Task: estimate the HSE result for a (1 0 1)-oriented tetragonal Au2BaS2 surface (I4_1/amd, #141) (a half layer of Au termination above BaS, from the bulk band edges).
Answer: electron affinity 2.5 eV

Q: What does r²SCAN+U give for a (11-20)-oriented rhombohedral VNb6Rb2Cl18 surface (R-3, #148) (a half layer of Cl termination above 2 Cl, Cl, Nb, a half layer of Cl and NbCl, from the bulk band edges)?
A: The electron affinity is 4.3 eV.

Q: What does r²SCAN+U give for a (0 1 0) slab of wilhelmkleinite (ZnFe2As2O10H2) (OH (out of FeAsO3H) termination above O, FeAsO2 (out of FeAsO3H), O, Zn, O and FeAsO3H, from the bulk band edges)?
A: The electron affinity is 7.2 eV.

Q: What does HSE give for a (1 0 0)-oriented orthorhombic AlScSr2Se5 surface (Cmc2_1, #36) (AlScSr2Se5 termination above AlScSr2Se5, from the bulk band edges)?
A: The electron affinity is 3.1 eV.

Task: estimate the HSE result for a (21-34)-oriented rhombohedral ReTm6O12 surface (R-3, #148) (ReTm6O12 termination above ReTm6O12, from the bulk band edges) (remark: 4f levels left out).
Answer: electron affinity 3.4 eV

Q: What does HSE give for a (0 0 1)-oriented triclinic C22H18CuLu2N2O18 surface (P-1, #2) (H (out of HO) termination above O (out of HO) and CO, from the bulk band edges)?
A: The electron affinity is 3.5 eV.

Q: What does r²SCAN+rVV10 give for a (2 0 -1)-oriented monoclinic Cs2GeSe3 surface (C2/m, #12) (Cs termination above Se, from the bulk band edges)?
A: The electron affinity is 1.4 eV.

Q: What does r²SCAN+rVV10 give for the (01-1) surface of AgBSe2 (P-1) (ending in Se over B and Ag, from the bulk band edges)?
A: The electron affinity is 4.5 eV.

Task: estimate the r²SCAN+rVV10 result for the (201) surface of As2Se2S (C2/m) (ending in Se over S, from the bulk band edges).
Answer: electron affinity 4.6 eV

Q: What does HSE give for a (1 1 6)-oriented tetragonal AlIn2Sb3 surface (I-4m2, #119) (AlIn2Sb3 termination above AlIn2Sb3, from the bulk band edges)?
A: The electron affinity is 4.0 eV.

Task: estimate the HSE result for a (1 0 0)-oriented triclinic Sc3AuO6 surface (P-1, #2) (O termination above Sc, from the bulk band edges).
Answer: electron affinity 3.0 eV

Task: estimate the r²SCAN+rVV10 result for a (1 0 2)-oriented monoclinic Sn4Se3S surface (Pm, #6) (Se termination above Se and 2 Sn, from the bulk band edges).
Answer: electron affinity 4.2 eV

Q: What does HSE give for the (111) surface of double perovskite Ba2MnWO6 (Fm-3m) (ending in half a plane of Mn over BaO3, from the bulk band edges)?
A: The electron affinity is 0.8 eV.

Q: What does HSE give for the (100) surface of Mg3MnO2(BO3)2 (C2/m) (ending in O over Mg, O and B, from the bulk band edges)?
A: The electron affinity is 4.8 eV.

Q: What does r²SCAN give for the (100) surface of Zn2SnO4 (P4122) (ending in half a plane of Zn2O4 over ZnSn, from the bulk band edges)?
A: The electron affinity is 4.3 eV.
In the lab, Zn2SnO4 (Fd-3m) shows an electron affinity of 4.1 eV.

Q: What does r²SCAN give for a (1 1 -1)-oriented monoclinic GaSO4F surface (C2/c, #15) (O termination above S, O and 2 O, from the bulk band edges)?
A: The electron affinity is 5.6 eV.

Task: estimate the r²SCAN result for a (3 1 0)-oriented sillenite Bi12SiO20 surface (Bi (out of Bi2O3) termination above a half layer of O, 3 O, a half layer of O, O, BiO3 (out of Bi2O3) and Bi2O, from the bulk band edges).
Answer: electron affinity 2.4 eV

Task: estimate the HSE result for a (0 1 0)-oriented orthorhombic KNiPO4·H2O surface (Pmn2_1, #31) (K termination above O, from the bulk band edges).
Answer: electron affinity -0.1 eV

Q: What does r²SCAN give for a (1 0 0)-oriented monoclinic Zr2ZnAg2F14 surface (C2/m, #12) (AgF3 termination above Zr, from the bulk band edges)?
A: The electron affinity is 7.3 eV.

Task: estimate the r²SCAN result for a (1 0 0)-oriented triclinic WCuO4 surface (a half layer of Cu termination above 2 O, 2 O, W, W, 2 O, 2 O and 2 Cu, from the bulk band edges).
Answer: electron affinity 5.5 eV

Task: estimate the HSE result for a (0001)-oriented hexagonal AgF surface (P6_3/mmc, #194) (a half layer of F termination above Ag, from the bulk band edges).
Answer: electron affinity 6.7 eV

Q: What does HSE give for a (11-20)-oriented rhombohedral Ga4CdAs4Se surface (R3m, #160) (Ga4CdAs4Se termination above Ga4CdAs4Se, from the bulk band edges)?
A: The electron affinity is 4.2 eV.

Task: estimate the HSE result for a (0 0 1)-oriented tetragonal CO2 surface (P4_2/mnm, #136) (a half layer of CO2 termination above CO2, from the bulk band edges).
Answer: electron affinity 1.0 eV

Task: estimate the HSE result for the (101) surface of SrCaZn2F8 (I-4) (ending in SrF over F, from the bulk band edges).
Answer: electron affinity 0.7 eV